Computed values

compound  symmetry  method  remark  reciprocal of the direction-averaged inverse hole effective mass [m0]
CdB2O4  Cccm  HSE06  doubtful  1.684
AlCuTe2  Pm  r2SCAN+D3(BJ)  -  0.353
TiSi2C3  Pmm2  PBEsol  doubtful  1.006
RbNaLi2Te2  P4mm  PBEsol  doubtful  0.742
ordered PbS0.25Se0.5Te0.25  R3m  HSE06  doubtful  0.135
CsRbIn2Cl6  Cm  AM05  doubtful  1.983
MgTiF6  C2/m  HSE06  doubtful  3.056
Na2CsP  Pmmn  TASK  -  1.569
Lu2Ba3S6  I4/mmm  r2SCAN-L  -  0.753
InNaRb2I4  P2/m  LDA  doubtful  1.018
AgKF6  R-3m  SCAN+rVV10  doubtful  3.936
HgZn3Mg2O6  C2  LDA  -  1.026